An O atom (bonded to 3 Ga; 3.90 Å from the defect) at interstitial H (charge -1; as H on metal; nearest metals Ga at 1.5 Å, Ga at 2.2 Å, Ga at 2.7 Å, Ga at 2.8 Å and Ga at 2.9 Å) in amorphous Ga2O3 was studied in HSE06 on r2SCAN geometries (remark: such values missed their lab check; a learned potential made the glass; usually not the lowest form at this charge), where its ¹⁷O quadrupole coupling constant (C_Q) equals 3.38 MHz.
An O atom (bonded to 3 In at 2.08 to 2.13 Å) in amorphous indium-gallium oxide (2:1 In:Ga) (no defects, quench #4) was studied in r2SCAN with semicore states (remark: such values missed their lab check; a learned potential made the glass), where its ¹⁷O quadrupole coupling constant (C_Q) equals 3.41 MHz.
Within LAK on r2SCAN geometries, an O atom (bonded to 2 In and 2 Ga at 1.94 to 2.46 Å) in amorphous 3:2:1 indium-gallium-zinc oxide (no defects, quench #3) (remark: such values missed their lab check; a learned potential made the glass) is found to have a ¹⁷O quadrupole coupling constant (C_Q) of 4.71 MHz.
An O atom (bonded to 2 In, 1 Ga and 1 Zn; 2.90 Å from the defect) at an O vacancy holding one H (charge +1; as H on metal; the missing O was bonded to 2 In and 2 Ga; nearest metals In at 2.1 Å, Ga at 2.2 Å, Ga at 2.4 Å, In at 2.5 Å and Zn at 2.9 Å) in amorphous 2:3:1 indium-gallium-zinc oxide was studied in LAK on r2SCAN geometries (remark: such values missed their lab check; a learned potential made the glass), where its ¹⁷O quadrupole coupling constant (C_Q) equals 5.52 MHz.